Calculated properties

C4H5AgN2 (space group P21/c)
functional: r²SCAN+rVV10
calculated band gap: 3.72 eV

BaMg7Zn5 (space group Imm2)
functional: r2SCAN meta-GGA
resistivity × MFP, worst axis: 25.0 ×10⁻¹⁶ Ω m²